DFT results

We ran transition-state theory on rev-vdW-DF2//r2SCAN+rVV10 on the reaction [C6H6N]* + Hf(OiPr)4 → OiPr* + [C6H6N]Hf(OiPr)3 (Hf(OiPr)4 = tetraisopropoxohafnium) at a full inhibitor layer of aniline (bound by aniline + OH* → C6H6N* + H2O; 4.2 per nm²) on amorphous HfO2 with 6.7 OH per nm² (1.19 nm² cell, gas at 10 Pa) (remark: not checked against measurements; one patch of a glass that a learned potential made; the separated products may be too high; with estimated vibrations) and found that its Arrhenius activation energy of desorption of the gaseous product (250 °C) is 0.85 eV and its log10 of the rate constant of desorption of the gaseous product in s⁻¹ (250 °C) is 12.1. We ran transition-state theory on optB88-vdW//r2SCAN+rVV10 on the reaction C2F3O2* + H2O → CF3COOH + OH* at a full inhibitor layer of CF3COOH (bound by CF3COOH + OH* → C2O2F3* + H2O; 3.4 per nm²) on amorphous SiO2 with 4.1 OH per nm² (1.45 nm² cell, gas at 10 Pa) (remark: r2SCAN+rVV10 missed its lab check on layers' densities and losses; one patch of a glass that a learned potential made; the slab has a lower form; with estimated vibrations) and found that its Arrhenius activation energy of desorption of the gaseous product (250 °C) is 0.86 eV and its log10 of the rate constant of desorption of the gaseous product in s⁻¹ (250 °C) is 9.0. We ran transition-state theory on r2SCAN+rVV10 on the reaction Ru(CO)3(C4H5)* + H2 → Ru(CO)2(C4H5)(H2)* + CO on wurtzite CoO(0001) with 5.7 bridging OH per nm² (a model of cobalt's native oxide), carrying the product of Ru(tmm)(CO)3 → C7H5O3Ru* + H* (by C-H scission, and then H2O leaves to the gas, taking the surface's OH with it) (1.40 nm² periodic slab, gas held at 10 Pa) (remark: not checked against measurements; the precursor's own reaction is doubtful) and found that its Arrhenius activation energy of desorption of the gaseous product (250 °C) is 0.41 eV, its log10 of the prefactor of desorption of the gaseous product in s⁻¹ (250 °C) is 15.9 and its log10 of the rate constant of desorption of the gaseous product in s⁻¹ (250 °C) is 12.0. When the reaction NH2* + HexSH → C6H13S* + NH3 (HexSH = hexanethiol) on amorphous Si3N4 with 4.3 NH2 and 4.3 NH per 100 Å² of surface (1.16 nm² periodic slab, gas held at 10 Pa) is calculated with transition-state theory on optB88-vdW//r2SCAN+rVV10 (remark: not checked against measurements; its edge-sharing tetrahedra may be unusually reactive; one patch of a glass that a learned potential made; the slab has a lower form), the Arrhenius activation energy of desorption of the gaseous product (250 °C) is 0.47 eV and the log10 of the rate constant of desorption of the gaseous product in s⁻¹ (250 °C) is 10.4. We ran transition-state theory on optB88-vdW//r2SCAN+rVV10 on the reaction O-H* + MoO2(acac)2 → O-MoO2(acac)* + Hacac (MoO2(acac)2 = bis(acetylacetonato)dioxomolybdenum) on TiN(111) covered by a complete O layer continuing the N sublattice, with H on one third of the O atoms (1.62 nm² periodic slab, gas held at 10 Pa) (remark: not checked against measurements; a structure isn't fully relaxed; other bonds change too) and found that its Arrhenius activation energy of desorption of the gaseous product (250 °C) is 1.12 eV and its log10 of the rate constant of desorption of the gaseous product in s⁻¹ (250 °C) is 8.9.